HSE06 on r²SCAN geometries predicts that a Ga atom (bonded to 4 O; 3.44 Å from the defect) at interstitial H (charge -1; as a hydroxyl; nearest metals Zn at 2.2 Å, Ga at 2.6 Å, Ga at 2.7 Å, Ga at 2.8 Å and Ga at 2.9 Å) in amorphous Ga-Zn oxide (Ga:Zn = 5:1) (remark: such values missed their lab check; a learned potential made the glass; metals trap two of the electrons; includes a lasting rearrangement of the glass) has a C_Q(⁷¹Ga) of 20.5 MHz. LAK on r²SCAN geometries predicts that a Ga atom (with a share of the trapped electrons; neighbours O at 1.90, 1.91, 1.93 and 2.21 Å; nearest metal Ga at 2.48 Å; 1.76 Å from the defect) at an O vacancy with one H 2.6 Å away (charge -1; as H on metal; the missing O was bonded to 4 Ga; the metals nearest to the vacant site are Ga at 1.5 Å, Ga at 1.8 Å, Ga at 2.3 Å, Ga at 2.3 Å and Ga at 3.3 Å) in amorphous Ga2O3 (remark: such values missed their lab check; a learned potential made the glass; metals trap two of the electrons) has a C_Q(⁷¹Ga) of -21.1 MHz and an electric field gradient asymmetry parameter of 0.11. r²SCAN with semicore states predicts that a Ga atom (bonded to 5 O at 1.88 to 1.99 Å) in amorphous 1:4:1 indium-gallium-zinc oxide (defect-free, quenched sample 8) (remark: such values missed their lab check; a learned potential made the glass) has a C_Q(⁷¹Ga) of 14.6 MHz. LAK on r²SCAN geometries gives a Ga atom (bonded to 5 O; to 6 O without the defect; 2.33 Å from the defect) at an O vacancy holding two H (charge +2; as one H on metal and a hydroxyl; the missing O was bonded to 3 Ga; nearest metals Ga at 2.0 Å, Ga at 2.1 Å, Ga at 2.3 Å, Ga at 2.8 Å and Ga at 3.1 Å) in amorphous indium gallium oxide with an atomic In:Ga ratio of 1:2 (remark: such values missed their lab check; a learned potential made the glass) a C_Q(⁷¹Ga) of -16.9 MHz.